[RPBE] diffusion of the interstitial H along the coincidence interface of IrAl(110) with O-terminated α-quartz SiO2(0001), 10:6 surface unit cells, twist angle 0°, in-plane strain in SiO₂ of 1.4% and -0.6% (remark: the same calculation in r2SCAN missed its lab check; an idealized interface): energy of the defect at the boundary minus that of the same defect in bulk IrAl = -2.37 eV
[r²SCAN] diffusion of the interstitial C along the coincidence interface of IrAl(110) with Ta-terminated WC-type TaN(0001), 9:16 surface unit cells, twist angle 5.9°, in-plane strain in TaN of -0.4% and -4.2% (remark: this method missed its lab check; an idealized interface): energy of the defect at the boundary minus that of the same defect in bulk IrAl = -4.21 eV